Simulation summary

cubic perovskite strontium ferrate(IV)
functional: DFT (PBEsol)
N(E) within ~0.2 eV of EF: 0.230 states/eV per atom
spin polarisation near the Fermi level: -29.68 %
largest atomic spin magnetic moment: 2.720 μ_B
lab value: ordered moment = 2.7 μB (cubic perovskite, for Fe, 77 K, stoichiometric, helical order)

VTaO₅ in Pmn2₁, +0.8% (010) biaxial strain
functional: PBE0+D3(BJ)
theoretical energy band gap: 3.89 eV